{"compound": "zircon-type ZrSiO4", "system": "carbon at an interstitial site", "method": "DFT-r2SCAN", "minimum C–O interatomic distance in charge state +4 [Å]": 1.39, "minimum C–O interatomic distance in charge state +2 [Å]": 1.24, "minimum C–O interatomic distance in charge state -2 [Å]": 1.49}
{"compound": "cubic dysprosium sesquioxide", "space_group": "Ia-3, no. 206", "system": "carbon-on-oxygen substitution", "method": "DFT-r2SCAN", "minimum C–O interatomic distance in charge state +6 [Å]": 1.39, "displacement of C from the lattice site in charge state +6 [Å]": 2.66}
{"compound": "rhombohedral yttrium oxide fluoride", "space_group": "R-3m, no. 166", "system": "carbon-on-yttrium substitution", "method": "DFT-HSE06", "minimum C–O interatomic distance in charge state -4 [Å]": 1.33, "displacement of C from the lattice site in charge state -4 [Å]": 2.01, "minimum C–O interatomic distance in charge state -5 [Å]": 1.61, "displacement of C from the lattice site in charge state -5 [Å]": 2.28}